Simulation summary

Within optB88-vdW//rev-vdW-DF2, CH3 adlayer on the Ru(10-15) surface (supercell area of 1.35 nm²) is found to have an average binding energy per adsorbate at 0.7 per nm², with negative meaning bound of -2.55 eV, an average binding energy per adsorbate at 3.0 per nm², with negative meaning bound of -2.48 eV, an average binding energy per adsorbate at 4.4 per nm², with negative meaning bound of -2.32 eV, an average binding energy per adsorbate at 5.9 per nm², with negative meaning bound of -2.25 eV, an average binding energy per adsorbate at 7.4 per nm², with negative meaning bound of -2.19 eV and an average binding energy per adsorbate at 8.9 per nm², with negative meaning bound of -2.08 eV.
Within RPBE//rev-vdW-DF2, CH3 adlayer on Si-terminated CoSi2(111) (supercell area of 1.12 nm²) (remark: not checked against measurements; the surface itself rearranges; lies above a mixture of thinner and denser layers in rev-vdW-DF2; the thin slab's top layer has slid) is found to have an average binding energy per adsorbate at 5.4 per nm², with negative meaning bound of -1.91 eV.
an adlayer of PhMe on Mo(110) (supercell area of 1.12 nm²) was studied in RPBE//rev-vdW-DF2 (remark: not checked against measurements; a forced packing, past saturation), where its average binding energy per adsorbate at 3.6 per nm², with negative meaning bound equals 1.09 eV.
AlF adlayer on the Ir(211) surface (supercell area of 1.09 nm²) was studied in r2SCAN+rVV10//rev-vdW-DF2 (remark: not checked against measurements), where its average binding energy per adsorbate at 0.9 per nm², with negative meaning bound equals -4.81 eV, its average binding energy per adsorbate at 5.5 per nm², with negative meaning bound equals -4.99 eV, its average binding energy per adsorbate at 6.4 per nm², with negative meaning bound equals -4.85 eV, its average binding energy per adsorbate at 11.0 per nm², with negative meaning bound equals -4.61 eV, its average binding energy per adsorbate at 11.9 per nm², with negative meaning bound equals -4.47 eV and its average binding energy per adsorbate at 12.8 per nm², with negative meaning bound equals -4.34 eV.